First-principles data

compound, space group, system, functional, remark, highest zone-center phonon frequency [cm⁻¹]
MgCdTe2, R3m, -3% biaxial strain in the (0001) plane, GGA-PBEsol, without LO-TO splitting, 262
ordered AlP0.8As0.2, I-4, -, PET-OMAD-S (machine-learned potential), without LO-TO splitting, 427
GaIn2Sb3, P3m1, -, GGA-PBE, without LO-TO splitting, 193
AlGaNP, R3m, -, r2SCAN meta-GGA, without LO-TO splitting, 560